First-principles data

According to DFT-r2SCAN, cubic Al₃Ag (No. 221) (remark: doubtful: it includes the strain energy of another functional's geometry) has an energy of mixing from Al and Ag in the Fm-3m structure of 70.44 meV/atom.

At the optB88-vdW level, tetragonal AlAg (No. 123) (remark: doubtful: it includes the strain energy of another functional's geometry) shows an energy of mixing from Al and Ag in the Fm-3m structure of -5.821 meV/atom.